- CrVO4-type PVO4 (space group Cmcm), spins 90° spiral: DFT-PBEsol net magnetic moment 0.00 μB per atom